Calculated properties

We ran DFT-PBEsol on Sc2HfIr9 (P4/mmm, no. 123) and found that its density of states within about 0.4 eV of the Fermi level is 0.882 states/eV per atom.
We ran AM05 on an Au-for-Cu substitution (next to 4 Cr and 8 Pt) in CrPt4Cu3 (C2/m, no. 12) (1/12 substitution) and found that its density of states within about 0.4 eV of the Fermi level is 0.751 states/eV per atom, its net spin moment of the cell is 11.23 μB and its largest spin moment on one atom is 2.466 μB.
When a neutral Ca monovacancy in Ca2Pt3Cu (R-3m, no. 166) (supercell size: 24 atoms) is calculated with DFT (r2SCAN), the density of states within about 0.4 eV of the Fermi level is 0.451 states/eV per atom.
When a neutral Ni monovacancy (site 2 of 3) in Y2Ni4ZnAs3 (P-4m2, no. 115) (supercell size: 30 atoms) is calculated with DFT (r2SCAN), the density of states within about 0.4 eV of the Fermi level is 0.502 states/eV per atom.
When Ni3Pd3AgBi (Amm2) is calculated with r2SCAN+SOC, the density of states within about 0.4 eV of the Fermi level is 0.846 states/eV per atom, the largest spin moment on one atom is 0.517 μB and the largest orbital moment on one atom, in size is 0.055 μB.
When Pd8In2Bi (P4/mmm, no. 123) is calculated with vdW-DF2, the density of states within about 0.4 eV of the Fermi level is 0.428 states/eV per atom.
When a Si-for-As substitution (site 2 of 2) in ordered NbAs0.25P0.75 (Cm, no. 8) (1/4 substitution) is calculated with hybrid DFT (HSE06), the density of states within about 0.4 eV of the Fermi level is 0.205 states/eV per atom.
We ran hybrid DFT (HSE06) on Fe substituting for Pt in PtTe2 (P-3m1) (1 in 9) and found that its density of states within about 0.4 eV of the Fermi level is 0.202 states/eV per atom.
We ran DFT (r2SCAN) on Y6SiTe3Se2 (C2/m, no. 12) and found that its density of states within about 0.4 eV of the Fermi level is 0.393 states/eV per atom.
We ran vdW-DF2 on the neutral Ag self-interstitial in Sr3NiAg (P-1, no. 2) (supercell size: 30 atoms) and found that its density of states within about 0.4 eV of the Fermi level is 0.821 states/eV per atom.
We ran DFT-PBEsol on Rh3CoAl4 (P4/mmm, no. 123) and found that its density of states within about 0.4 eV of the Fermi level is 0.316 states/eV per atom, its spin polarisation near the Fermi level is 7.34 % and its largest spin moment on one atom is 0.329 μB.
We ran DFT-PBEsol on a neutral Ni-on-Pt antisite in CoPtNi2 (P4/mmm) (32-atom cell) and found that its density of states within about 0.4 eV of the Fermi level is 1.356 states/eV per atom, its spin polarisation near the Fermi level is -64.38 %, its net spin moment of the cell is 29.31 μB and its largest spin moment on one atom is 1.843 μB.